* monoclinic HfO<sub>2</sub>, nitrogen–vacancy complex (N<sub>O</sub>–Vac<sub>O</sub>), O sites with 3 Hf ligands, mean bond length 2.08 Å, and 3 Hf ligands, mean bond length 2.08 Å, net spin moment 1 μB when the charge is +2 and 0 μB when it is +1, metastable geometry at charge +1: HISS (remark: one charge is never the lowest (negative U); the host also self-traps holes; such values missed their lab check) photoluminescence linewidth at 0 K for recombination of a valence-band hole with the defect in charge state +1 0.54 eV
* GaN(10-10), with one NH2 on each top Ga and one H on each top N, band of the antisymmetric Hf-Cl stretch of Cl bonded to Hf (mixed with the skeletal bend at Ga bonded to four N; one mode per cell) at the reacting site after the step N-H* + HfCl4 → N-HfCl3* + HCl, 1.0 nm² cell: rev-vdW-DF2 (remark: the product may have lower forms; less sure, as it couples to atoms that were held) harm. freq. 306 cm⁻¹